| compound | symmetry | theory | remark | magnetic moment [μB per atom] |
|---|---|---|---|---|
| HfIn₂Rh₂Ru | P4mm, #99 | PBEsol | - | 0.0 |
| Cd₃O₂S₁₄Zn₁₃ | P4̄m2, #115 | r2SCAN | - | 0.0 |
| C₃Ta₇ | C2/m, #12 | r2SCAN | - | 0.0 |
| Al₂DyNi | Cmcm, #63 | r2SCAN | 4f moments left out | 0.0 |
| PTi₃ | Cmcm, #63 | PBEsol | - | 0.0 |
| GaLuRu₂ | Fm3̄m, #225 | r2SCAN | - | 0.0 |
| monteponite (cadmium oxide) | - | PBEsol | - | 0.0 |
| O₁₂PbSr₄Ti₃ | Cm, #8 | r2SCAN | - | 0.0 |
| CaHf₂O₆Zn | R3̄, #148 | r2SCAN | - | 0.0 |
| BiScZr₂ | P4/mmm, #123 | r2SCAN+rVV10 | - | 0.0 |
| CsN₁₅Sc₄Zr₈ | C2/m, #12 | r2SCAN | - | 0.0 |
| Zr3AlO | Pm-3m | r2SCAN | the magnetic order is undecided | 0.2 |
| O₆SnTh₄ | I4/mmm, #139 | r2SCAN | - | 0.0 |
| Ba₉O₁₀Sn | P2₁, #4 | PBEsol | - | 0.0 |
| NiZnAl2 | P42/mnm | r2SCAN | - | 0.0 |
| Li3Ga3Te2S4 | I-42d | r2SCAN | - | 0.0 |
| B2 nickel monoaluminide | Pm3̄m, #221 | r2SCAN | - | 0.0 |
| TaNiB | Pnma | r2SCAN | - | 0.0 |
| calcium ferrite-type CaAl₂O₄ | - | r2SCAN | - | 0.0 |
| MnN₄V₃ | Pm3̄m, #221 | r2SCAN | the magnetic order is undecided | 0.0 |
| V2CrFe | Fm-3m | r2SCAN | - | 0.1 |
| Mo3N2 | R-3m | rev-vdW-DF2 | - | 0.0 |
| Nb6CN2 | P312 | r2SCAN+rVV10 | - | 0.0 |
| BeGaIr₄Zn₂ | P4/mmm, #123 | PBEsol | - | 0.0 |
| ZrTa2GaC2 | P63/mmc | r2SCAN | - | 0.0 |
| tetragonal double perovskite GaO₆SbSr₂ | - | r2SCAN | - | 0.0 |
| Zn8TeSe7 | F-43m | r2SCAN | - | 0.0 |
| Be₂F₈Hf | P4̄n2, #118 | r2SCAN | - | 0.0 |
| tantalum monoboride (TaB) | Fm3̄m, #225 | r2SCAN | - | 0.0 |
| B₅CoTa₃ | Amm2, #38 | r2SCAN | the magnetic order is undecided | 0.0 |
| AsRhTi | Pnma, #62 | r2SCAN | - | 0.0 |
| Al₂OZr₆ | Fm3̄m, #225 | r2SCAN | - | 0.0 |